titanium(III) nitride [Fm-3m], open step edge running parallel to [11-2] on Ti-terminated (111) terraces, unreconstructed, one layer high
functional: LDA on rescaled PBEsol geometries
remark: not checked against measurements; the unreconstructed terrace may be unstable against steps; fitted to a few narrow terraces
step interaction parameter A (E_int/L = A/w² for step length L and terrace width w): 635 meV Å